We ran BLYP on LaAuAlSi2 (space group I4mm) and found that its volume is 22 Å^3/atom.
We ran r²SCAN on ordered MgSe<sub>0.125</sub>Te<sub>0.875</sub> (space group P3m1, #156) and found that its lowest zone-center optical phonon frequency (negative if imaginary) is 18.99 cm^-1.
When Ca<sub>2</sub>AuAl<sub>7</sub> (space group P-4m2, #115) is calculated with HSE (remark: doubtful: it includes the strain energy of another functional's geometry), the heat of formation is -0.3 eV per atom.
When In2Al5As4P3 (space group R3m) is calculated with r2SCAN+D4, the mean electronic dielectric constant ε<sub>∞</sub> is 8.496 and the long-wavelength index of refraction (isotropic average) is 2.915.
We ran PET-OMAD-S (machine-learned potential) on SrCu2O2 (space group I41/amd) (-1% uniaxial strain along [001]) and found that its E(ε) − E(0) is 0.618 meV per atom and its uniaxial stress (tension positive) is -1.349 GPa.
We ran rVV10 on SnNbS<sub>3</sub>Se (space group P3m1, #156) and found that its N(E) within ~0.2 eV of E<sub>F</sub> is 0.460 states/eV per atom, its G<sub>H</sub> is 23.20 GPa, its modulus of elasticity (Hill average) is 58.50 GPa, its elastic stiffness coefficient c<sub>11</sub> is 125.6 GPa, its elastic stiffness coefficient c<sub>12</sub> is 32.12 GPa and its elastic stiffness coefficient c<sub>13</sub> is 14.93 GPa.
We ran WC on LiZrPdIn (space group F-43m, #216) and found that its heat of formation is -0.6 eV per atom.
When Cs2RbTlPd2S4 (space group Cm) is calculated with GGA-PBEsol, the volume is 27 Å^3/atom.
We ran LDA on Sc<sub>2</sub>YAlO<sub>6</sub> (space group R-3, #148) and found that its volume is 11 Å^3/atom.
When ordered Mg<sub>0.5</sub>Cd<sub>0.5</sub>ZnZr (space group Imma, #74) is calculated with GGA-PBEsol, the calculated band gap is 0.0 eV.
We ran GGA-PBEsol on BaSnWO6 (space group P312) and found that its volume is 16 Å^3/atom.
When lonsdaleite silicon is calculated with GGA-PBEsol, the calculated band gap is 0.3 eV. In experiments on it, the optical gap is 1.2 eV (4H, single crystal).